First-principles data

PtRu₂Ta (space group I4̄m2) by MACE-MPA-0 (machine-learned potential) -> C44 166.2 GPa, VRH Poisson's ratio 0.293, vL (polycrystal) 5.391 km s⁻¹, polycrystalline transverse sound velocity 2.919 km s⁻¹, elastic-constant Debye temperature TD 391.5 K